Calculations on interstitial Zn at the As core of the 90° Shockley partial in GaAs [F-43m] (Burgers vector 1/6⟨112⟩, line along ⟨110⟩, glide plane (111), core structure: glide set, with the double-period reconstruction, one defect per 16.0 Å of line) with DFT-r2SCAN yield a shortest interatomic distance from Zn in the bulk crystal (charge state +2) of 2.51 Å and a Lowdin charge of Zn, bulk defect in charge state +2 of 1.40 e. Calculations on an isolated Zn atom dissolved in sp²-bonded a-BN (total cell charge +1, mean over cells of the lowest-energy site) with DFT-r2SCAN (remark: this method missed its lab check; the glass is a bond-switching model) yield a distance between Zn and the closest atom of 1.92 Å. Calculations on Zn on Mo's site at the 1/2⟨111⟩ screw dislocation in Mo [Im-3m] (b = 1/2⟨111⟩, ξ ∥ ⟨111⟩, defect repeated periodically every 8.1 Å along the line) with DFT-PBEsol yield a shortest bond length of Zn at the dislocation core of 2.63 Å, a net charge of Zn at the dislocation core from Löwdin population analysis of 1.04 e, a lowest-energy site to core center distance of 1.6 Å and an excess Voronoi volume of its most stable site in the clean dislocation core of 3.3 %.